First-principles data

* CdHgBr4, sheet: PBE mean distance to the nearest neighbour 2.834 Å, height between the outermost atoms 3.172 Å, lattice constant a 4.096 Å, lattice constant b 7.112 Å, mean distance from the Br site to its 3 nearest neighbours 2.847 Å
* In1 N4 Sc1 Y2 (I4̄m2): AM05 (remark: doubtful: it includes the strain energy of another functional's geometry) formation energy -1.24 eV per atom
* Ag2 Cu1 Sn1 (P3m1), at a pressure of 5 GPa: r2SCAN volume 17.2 Å³ per atom
* Ga4PAs2Sb (P3m1): PET-MAD-S 1.6 (machine-learned potential) formation energy -0.36 eV per atom
* Cd1 O3 P1 (R3): mBJ calculated band gap 2.81 eV
* Ge1 Si3 Sn2 (Cm): MACE-MPA-0 (machine-learned potential) shear modulus (Hill average) 25.66 GPa, Young's modulus (Hill average) 67.82 GPa
* Sn2ZrTiO6 (R3m): PBEsol calculated band gap 2.02 eV
* Tl2Ga2Se3Te (P3m1): PBE+D3(BJ) lattice constant a 4.023 Å, lattice constant c 16.34 Å, density 6.618 g/cm³, mean distance to the nearest neighbour 2.644 Å, shortest distance from Tl to its first shell of neighbours 2.713 Å, longest distance from Tl to its first shell of neighbours 2.858 Å
* AlCo3 (Pm-3m): PBEsol magnetic moment 0.96 μB per atom
* Mo1 S2 Se2 Sn1 (P6̄m2), +3% (0001) biaxial strain: LDA energy relative to the unstrained cell 23.01 meV/atom, mean in-plane stress, positive in tension 5.912 GPa
* Mo1 Ti1 (Cmmm), shear strain of +3.6% between the [100] and [010] directions: EAM (force field) (remark: doubtful: it relaxed to a cell whose proportions differ from the given one's by over 8%; without LO-TO splitting) highest zone-center phonon 294 cm⁻¹
* lanthanum dititanate (La₂Ti₂O₇) (Cmc2₁), -1.5% (001) biaxial strain: PBE longest distance from La to its first shell of neighbours 2.800 Å, strain normal to the (001) plane 2.284 %